Calculated properties

Compound & Symmetry & System & Functional & Average volume per atom [A^3/atom] \\
\hline
VCd12 & Im-3 & - & PBEsol & 20.7 \\
Cs$_2$LuInI$_6$ & No. 123 & - & r2SCAN & 49.3 \\
V$_2$Ru & No. 164 & - & PBEsol & 13.0 \\
La2SbSe & Fd-3m & +2.4% biaxial strain in the (001) plane & r2SCAN & 33.1 \\